Q: What does BLYP give for Zn4Si (space group I4/m)?
A: The atomic volume is 17 Å³ per atom.

Task: estimate the Tersoff (force field) result for orthorhombic GeSi<sub>5</sub> (space group Imm2, No. 44) (+1% [001] uniaxial strain).
Answer: atomic volume 21 Å³ per atom